Calculated properties

When BGe₂Ru₂Y (P4/mmm, #123) is calculated with r2SCAN meta-GGA, the bulk modulus K is 171 GPa.

When Mg₁₁RhY (C2/m, #12) is calculated with r2SCAN meta-GGA, the free-carrier plasma frequency is 4.13 eV, the RMS Fermi velocity is 5.04 ×10⁵ m/s, the ρλ is 15.9 ×10⁻¹⁶ Ω m², the plasma frequency along the direction where it is lowest is 4.01 eV, the largest principal plasma frequency is 4.21 eV and the resistivity × MFP along the best axis is 15.4 ×10⁻¹⁶ Ω m².

When 151Eu Mössbauer spectroscopy of Br₂EuNiO₂Sr (I4mm, #107) is calculated with r2SCAN meta-GGA, the isomeric shift of Eu referred to EuF₃ is -10.6 mm/s, the europium nuclear quadrupole coupling e²Qq is 9.28 mm/s, the europium electric field gradient (Vzz) is 7.39 ×10²¹ V/m² and the η of the EFG at Eu is 0.29.

When Ca₂O₆RuZn (C2/m, #12) is calculated with r2SCAN meta-GGA, the C44 is 36.5 GPa, the C55 is 55.6 GPa, the C66 is 26.1 GPa, the C15 is -14.1 GPa, the C25 is -0.4 GPa and the C35 is -25.0 GPa.